At the revTPSS level, Pb substituting for Al (next to 4 As) in GaAl3PAs3 (Amm2) (1 in 18) (remark: doubtful: it includes the strain energy of another functional's geometry) shows a substitution energy of 2.39 eV.

According to r2SCAN+rVV10, γ-AlTi has a density of states within about 0.4 eV of the Fermi level of 0.804 states/eV per atom.